Simulation summary

At the HSE06 level, Zn2MnTa2O8 (zinc manganese tantalum oxide) [#15] shows a theoretical bandgap energy of 4.07 eV.

According to r2SCAN+rVV10, Ag(TeO3)Cl [#2] (remark: no self-trapped carrier was found) has a stabilisation energy of the self-trapped hole relative to the delocalised hole of 0.00 eV.

At the r²SCAN level, ordered Hf0.4Ti0.6N [#166] shows an E_form of -1.89 eV atom⁻¹.

According to r²SCAN, IrSi (iridium silicide) [#198] has an E_form of -0.60 eV atom⁻¹. As measured, IrSi (Pnma) has a formation enthalpy of -128 kJ/mol (298 K).

At the HSE06 level, Ga4Se3 (gallium selenide) [#58] shows a theoretical bandgap energy of 1.09 eV.

At the r²SCAN level, the (110) surface of Na15Sn4 [I-43d] shows a H2O adsorption energy ΔE_ads in the molecular state from r2SCAN of -0.84 eV.

At the r2SCAN+U level, a (0001) slab of Ni5O8 (nickel oxide) [#166] shows an ionisation energy of 5.08 eV.

At the PBEsol level, BiInTe2 [R3m] shows an E_form of -0.19 eV atom⁻¹.

At the r²SCAN level, a (001) slab of ThZrBi intermetallic [#139] (remark: on (001), next to Th) shows an Ea(NH3* dissociation, r2SCAN) of 0.84 eV, a DFT-r2SCAN reaction barrier for NH3 dissociation starting from the free molecule and clean surface of 0.15 eV, a r²SCAN co-adsorption energy of adjacent NH3 fragments of -1.94 eV and a r²SCAN transition state energy for dissociative chemisorption of NH3 of 0.155 eV.

At the r2SCAN+rVV10 level, Sc4BiS2 (scandium bismuth sulfide) [#62] shows an incompressibility of 90 GPa.

At the r2SCAN+rVV10 level, Zn3Cr3O8 [R-3m] shows an elastic shear modulus of 74 GPa and an elastic modulus (E) of 197 GPa.

According to r2SCAN+U, Sr7Cu16CoO24 (strontium copper cobalt oxide) [#1] has an incompressibility of 97 GPa.

According to r2SCAN, harmonic, GaTi3N2 (gallium titanium nitride) [#194] has a frequency of the lowest-lying optic mode at the Brillouin-zone centre (r²SCAN, imaginary taken as negative) of 83 cm^-1, a r2SCAN maximum zone-center phonon frequency without the nonanalytic correction of 567 cm^-1, a lowest phonon frequency at cell-doubling wave vectors from r2SCAN (negative values denote imaginary modes) of 45 cm^-1, a r2SCAN most negative phonon frequency (0 if no imaginary modes) of 0 cm^-1, a max. phonon freq. (r2SCAN) of 596 cm^-1 and a mean vibrational frequency from the r²SCAN functional of 339 cm^-1.

At the r2SCAN+rVV10 level, BiSc3Te2 (bismuth scandium telluride) [#166] shows a V/N of 25.9 Å³/atom.

According to RPBE, the (021) surface of HfGe2 [Cmcm] has a DFT-RPBE adsorption energy E_ads of H of 0.07 eV.

At the r²SCAN level, Ni5SiP [#123] shows an E_form of -0.50 eV atom⁻¹.